hybrid DFT (HSE06) gives interstitial molecular N<sub>2</sub> in amorphous In-Ga-Zn-O with In:Ga:Zn of 3:2:1 (at a site beside a void where it rests at charge 0 as an N2 molecule, with N bonded to no metal, and N bonded to no metal, Fermi level at the conduction band minimum, against N2 gas) (remark: a learned potential made the glass; not checked against measurements; without dispersion; one site in one model) a defect formation energy E^f[X^q] for q = 0 of 2.11 eV. HSEsol gives Mg on Al's site next to interstitial H in θ-Al2O3 (space group C2/m) (in its lowest form at each charge) (remark: not checked against measurements) a lowest principal value of the force dipole tensor at defect charge q = 0 (positive when it dilates the crystal) of 2.4 eV, an intermediate eigenvalue of the elastic dipole tensor in charge state 0 (positive for lattice expansion) of 9.7 eV and an elastic dipole tensor, max. principal value (q = 0, > 0 for expansion) of 11.6 eV. rev-vdW-DF2 gives the elementary step Al(CH<sub>3</sub>)<sub>3</sub>* + ScCl<sub>3</sub>* → Al(CH<sub>3</sub>)<sub>3</sub>Cl* + ScCl<sub>2</sub>* on Al/Sc-terminated Al<sub>3</sub>Sc(111) (remark: this method missed its lab check; only an estimate, as no saddle converged) an activation energy E<sub>a</sub> (reference: reactants adsorbed separately) of 1.11 eV. hybrid DFT (HSE06) predicts that O-vacancy defect near the interface between SiO<sub>2</sub> and GaN(1-100) (4.3 Å into the amorphous SiO2 from interface 2, at a site bonded to 2 Si) (remark: one site in one model; a metastable level; this method missed its lab check) has an energy of the +1/0 transition level relative to the valence-band edge of GaN of 1.82 eV, a depth of the (+1/0) level below the GaN conduction band minimum of 1.39 eV, a thermodynamic transition level ε(+1/0) relative to the valence band maximum of amorphous SiO<sub>2</sub> of 2.96 eV and a (+1/0) charge transition level below the CBM of amorphous SiO<sub>2</sub> of 4.51 eV. RPBE//rev-vdW-DF2 predicts that the reaction H2* → 2 H* on Mo(110) (remark: it probably has a faster way to split) has an activation barrier relative to the adsorbed reactant of 0.07 eV and an E<sub>TS</sub> − E(gas-phase reactant) of -0.14 eV. ωB97X-D3(BJ) gives gaseous YCl3(SMe2) (name: trichloro(dimethyl sulfide)yttrium) a max. bond angle Cl-Y-S of 95 deg. r2SCAN+rVV10//rev-vdW-DF2 gives the reaction RuCl4* + Zn* → RuCl3* + ZnCl* on Ru(0001) (remark: the same calculation in rev-vdW-DF2 missed its lab check; the saddle is only one stage's, and another may be higher; a lower path, on which other bonds change too, may exist; DFT didn't follow the whole path) an activation energy E<sub>a</sub> (reference: reactants adsorbed separately) of 0.82 eV. ωB97X-D3(BJ) predicts that the reactant complex of the gas-phase ligand exchange ScCp2Cl + BH3 → ScHCp2 + BH2Cl (singlet) has an entropy with respect to the infinitely separated reactants (298 K, 1 bar) of -161.7 J/(mol K), a r(Sc–B) for the extra bond linking the two reactants of 2.56 angstrom, a Mayer bond order of the additional Sc–B bond between the two reactants of 0.26, a r(C–B) for the extra bond linking the two reactants of 1.77 angstrom, a Mayer bond order of the additional C–B bond between the two reactants of 0.64 and a Hirshfeld charge of the first reactant fragment of 0.25 e. ωB97X-D3(BJ) predicts that gaseous SeI (name: selenium monoiodide) has a Hirshfeld charge q(Se) of -0.03 e, a Hirshfeld charge q(I) of 0.03 e, a Hirshfeld N<sub>α</sub> − N<sub>β</sub> for the Se atom of 0.82 and a Hirshfeld N<sub>α</sub> − N<sub>β</sub> for the I atom of 0.18. CCSD(T)//ωB97X-D3(BJ) gives Se–I bond scission on electron attachment to gas-phase SeI giving Se⁻ and neutral I (remark: not checked against measurements) an E<sub>th</sub> (thermochemical, 0 K) of -0.07 eV. ωB97M-V//ωB97X-D3(BJ) predicts that the gas-phase dissociation GaMe(vinyl) → Ga(vinyl) + CH3 (remark: not checked against measurements) has a bond dissociation energy at 0 K of 1.35 eV. scalar-relativistic r2SCAN predicts that the isolated neutral V–Ge diatomic system (lowest electronic state found) has a HOMO energy at 0.6 Å of -3.91 eV, a HOMO energy at 0.7 Å of -3.91 eV, a HOMO energy at 0.8 Å of -4.04 eV, a HOMO energy at 0.9 Å of -4.29 eV, a HOMO energy at 1 Å of -3.06 eV and a HOMO energy at 1.1 Å of -3.92 eV. transition-state theory on HSE06-D3(BJ)//r2SCAN+rVV10 predicts that the reaction [C2H3O2]* + Ru(dmpd)2 → dmpd* + [C2H3O2]Ru(dmpd) (Ru(dmpd)2 = bis(2,4-dimethylpentadienyl)ruthenium) at a full inhibitor layer of acetic acid (bound by AcOH + OH* → C2H3O2* + H2O; 0.7 per nm²) on methylated a-SiO<sub>2</sub> representing SiOCH, with surface densities of 2.8 nm⁻² for Si-CH<sub>3</sub> and 1.4 nm⁻² for OH (1.45 nm² cell, gas at 10 Pa) (remark: not checked against measurements; a higher saddle may lie on the way; a spectator ligand has slipped on or left its metal; from a constrained structure, not a true saddle; one patch of a glass that a learned potential made; the slab may have a lower form; with estimated vibrations) has a log10 of the first-order rate constant for reaction of the adsorbed species, in s⁻¹, at 250 °C of -23.8. PBE0-D3(BJ) gives the gas-phase reaction Zr(OMe)4 → Zr(OMe)3 + OMe (remark: not checked against measurements) a bond dissociation enthalpy at 298 K of 447.0 kJ mol⁻¹ and an entropy of reaction, ΔS<sub>rxn</sub> (T = 298 K, P = 1 bar) of 185 J/(mol K). r2SCAN-D4//rev-vdW-DF2 predicts that the W(C<sub>5</sub>H<sub>5</sub>)(CO)<sub>3</sub>H crystal (molecular crystal, space group P21/c, 4 formula units per primitive cell) (remark: the same calculation in rev-vdW-DF2 missed its lab check on differences between like compounds; melting and decomposition are ignored; this method overstates metal-organics' vapor pressures, on average over tenfold) has a log10 vapour pressure (Pa) at 25 °C of 1.2, a log10 vapour pressure (Pa) at 75 °C of 3.2, a log10 vapour pressure (Pa) at 125 °C of 4.7 and a T<sub>subl</sub> at p<sub>sat</sub> = 1 Torr of 319 K. ωB97M(2)//PBE0-D3(BJ) gives the gas-phase reaction SnHMe3 → SnHMe2 + Me a bond dissociation enthalpy at 298 K of 297.4 kJ mol⁻¹. DFT (LDA) predicts that O-deficient, N-doped tetragonal ZrO<sub>2</sub> (P42/nmc) with 3.12% N on anion sites and 1.56% compensating vacancies on O sites (stress-free, Zr32O61N2 cell) (remark: not checked against measurements) has a smallest of the three pseudocubic lattice parameters of 5.033 angstrom, a median of the three pseudocubic lattice parameters of 5.037 angstrom and a largest of the three pseudocubic cell lengths of 5.096 angstrom. r2SCAN with semicore states gives an O atom (bonded to 2 In, 1 Ga and 1 Zn at 1.83 to 2.63 Å) in amorphous InGaZnO4 of low density (5.24 g/cm³) (defect-free, quenched sample 2) (remark: such values missed their lab check; a learned potential made the glass) a C_Q(¹⁷O) of 4.22 MHz. r2SCAN+rVV10 predicts that a Zr atom (in C9H17N2Zr; bonded to 2 N and 5 C, and to N of the surface) of the adsorbed product of the step N-H* + ZrCp(NMe2)3 → N-Zr(C5H5)(NMe2)2* + HNMe2 on Si<sub>3</sub>N<sub>4</sub>(0001) (β phase, NH<sub>2</sub>: 6.0 nm⁻², NH: 6.0 nm⁻²) (coverage 0.67 per nm²) (remark: the product may have lower forms) has a Zr-N bond length (min) of 2.04 angstrom, a longest Zr-N bond distance of 2.10 angstrom, a Zr-C bond length (min) of 2.51 angstrom, a longest Zr-C bond distance of 2.57 angstrom, a d(Zr–N_surf) of 2.11 angstrom and a height z (z = 0 at the top heavy atom of the adsorbate-free surface) of 2.2 angstrom. r2SCAN on r2SCAN+rVV10 geometries predicts that a free-standing (001) film of 6 cation layers cut from anatase (I41/amd) TiO2 (at +2% biaxial strain, bare) (remark: not checked against measurements; these methods wrongly put other TiO2 phases below rutile) has an energy relative to the bulk rutile (P42/mnm) phase without strain of 356.9 meV per cation and an energy of the equally strained crystal that it was cut from relative to the bulk rutile (P42/mnm) phase without strain of -18.2 meV per cation. transition-state theory on r2SCAN+rVV10 (no better than guessing on published processes) gives the initial uptake of MoCl5 after the inhibitor butanethiol (100 Pa; a full layer wherever it stays) on amorphous MoO3 with 4.1 OH per nm² (a model of molybdenum's native oxide) versus amorphous SiO2 with 4.1 OH per nm² (precursor at 10 Pa) (remark: this method missed its lab check on sticking probabilities; first steps on ideal surfaces, not a film's selectivity; one patch of a glass that a learned potential made; the limits are for a further step that takes 1 s or no time; the slab has a lower form; this approach missed its lab check on selectivity; uptake on SiO2 may be too low; uptake on oxidised Mo is rough) a lower bound on log10 of the oxidized Mo:SiO<sub>2</sub> uptake-rate ratio at 250 °C of -1.7, a lower bound on log10 of the oxidized Mo:SiO<sub>2</sub> uptake-rate ratio at 400 °C of -1.3, an upper limit of the common logarithm of the ratio of the uptake rate on oxidized molybdenum to that on SiO<sub>2</sub> at 250 °C of 1.0 and an upper limit of the common logarithm of the ratio of the uptake rate on oxidized molybdenum to that on SiO<sub>2</sub> at 400 °C of 1.5. r2SCAN-D4/SMD//B3LYP-D4 predicts that Si-O hydrolysis of Si(NH<sub>2</sub>)<sub>2</sub>(OH)-OSiH<sub>3</sub> (SiON cluster model) by H2O(l) (3 further explicit waters, in pure water, associative path) (remark: this method missed its lab check; probably overstates the barrier, as another protonated group would leave first) has an activation free energy at 25 °C (largest rise from the reactants or any earlier minimum, on or off the pathway) of 64.6 kJ mol⁻¹ and a log10 of the Eyring rate constant per bond (s⁻¹) in pure water at 25 °C of 1.5. HSE06 on r2SCAN geometries predicts that In on Si's site at the Lomer edge dislocation in Si (space group Fd-3m) (Burgers vector 1/2⟨110⟩, line along ⟨110⟩, glide plane (001), core structure: 5/7 ring, one defect per 15.4 Å of line) (remark: not checked against measurements; the crystal between the cell's cores is strongly sheared) has a lowest-formation-energy charge state in the dislocation core, E<sub>F</sub> at midgap of -1 e, a thermodynamically stable defect charge state in bulk, midgap Fermi level of -1 e and a (0/-1) transition level above the bulk valence band maximum for the defect in bulk material of 0.13 eV. scalar-relativistic CCSD(T) gives the isolated neutral Ga–Te diatomic system (lowest electronic state found, classical scattering by the repulsive part of the potential, by centre-of-mass energy) (remark: not checked against measurements) a transport cross section at 100 eV of 4.55 Å² and a transport cross section at 300 eV of 2.92 Å². hybrid DFT (HSE06) predicts that an Os-on-Zr substitution in monoclinic ZrO<sub>2</sub> (space group P2<sub>1</sub>/c) (net spin 2 μB at charge 0 and 1 μB at charge -1) (remark: the host also self-traps holes; such barriers missed their lab check, and real ones can be far lower) has a Marcus activation energy for hole capture by the defect in charge state -1 of 2.21 eV. RPBE ΔSCF on r2SCAN+rVV10 geometries predicts that a C atom (in C8H22MoN4; bonded to 2 H and N, and to W of the surface) of reacted Mo(NMe2)4 (split into C8H22MoN4 (on W) and 2 × H (on W)) on pristine W(110) (coverage 0.88 per nm²) (remark: not checked against measurements; other products may be lower) has a core-level C 1s binding-energy shift (relative to C bonded to 3 H and N in gaseous Mo(NMe2)4, after adding the adsorbate-free surface's work function) of -2.02 eV. optB88-vdW//rev-vdW-DF2 gives the elementary step C<sub>2</sub>H<sub>4</sub>* + O* → CH<sub>2</sub>CH* + OH* on Pt(111) (remark: not checked against measurements) a reaction energy with each species adsorbed separately of 0.14 eV. r2SCAN+rVV10 gives ZnO (wurtzite) ((0001) film at +3% biaxial strain) a mean Z* of Zn normal to the c axis of 2.13 e, an average Born effective charge of Zn along the c axis of 2.13 e, a mean Z* of O normal to the c axis of -2.13 e and an average Born effective charge of O along the c axis of -2.13 e. DFT (PBEsol) predicts that a rutile TiO<sub>2</sub> supercell (8 formula units) with 1 Si substituting for Ti ((101) film clamped to the lattice of SnO2, space group P1, the ideal rutile cell's axes, single domain at 0 K and fixed strain) (remark: the same calculation in r2SCAN+rVV10 missed its lab check; the cell is polar, so this may be a frozen ferroelectric's response; undoped rutile TiO2 comes out much too soft) has a large-signal ε<sub>r</sub> (E ⊥ film plane, ±1 MV/cm) of 51.5, a polarisation response to a 1 MV/cm field normal to the film, in the less polarisable sense of 4.47 μC/cm2 and an electrostatic energy density stored at 1 MV/cm in the dielectrically stiffer direction along the film normal of 2.22 J/cm³. ωB97X-D3(BJ) gives the transition state of the gas-phase reaction Hf(N(CH3)2)3Cp + cyclo[NHSiH2NHSiH2] → Hf(cyclo[NSiH2NHSiH2])(N(CH3)2)3 + CpH (singlet path; second reactant: a molecular model of a silazane ring of two Si; surface modeled: silicon nitride) a Hf···C separation in the bond undergoing cleavage of 2.95 angstrom, a Mayer bond order of the breaking Hf–C bond of 0.56, a H···N separation in the bond undergoing cleavage of 1.38 angstrom, a Mayer bond order of the breaking H–N bond of 0.27, an incipient Hf–N bond distance of 2.17 angstrom and a Mayer bond order (MBO) of the Hf–N bond being formed of 0.65. r2SCAN on r2SCAN+rVV10 geometries predicts that a surface Co atom (bonded to 9 Co, and to 2 O of the adsorbate; 0.2 Å above the adsorbate-free surface's top heavy atom) beside reacted H2O2 (split into 2 × OH (on Co)) on pristine Co(0001) (coverage 1.19 per nm²) (remark: other products may be lower) has an initial-state Bader charge of Co (no core hole) of 0.38 e, a Co Bader charge (core-hole state, incl. hole charge) of 0.22 e, a ground-state spin moment on the cobalt atom of 1.99 μB and a local spin magnetic moment on Co in the core-hole state of 0.69 μB. r2SCAN on HSE06 geometries predicts that a Cr-on-Ga substitution in β-Ga<sub>2</sub>O<sub>3</sub> (charge +2, spin 1/2, on the Ga site with 4 O at a mean 1.84 Å, about Cs symmetry, nucleus: O with 1 Cr at 1.67 Å and 2 Ga at 2.14 to 2.15 Å, 1.67 Å from the atom with the most spin) has a nuclear quadrupole coupling constant of ¹⁷O of 3.81 MHz and a net unpaired spin inside the atomic Voronoi polyhedron of 0.005 electrons.